## LiBaBi intermetallic [#187]
PBEsol results
lowest ω_opt(Γ) (< 0 if imaginary): 61.77 cm⁻¹